Calculated properties

At the PET-OMat-S (machine-learned potential) level, neutral v_Mn in L12 MnPt3 (32-atom simulation cell, Mn-rich chemical potentials) shows a formation enthalpy of 2.08 eV.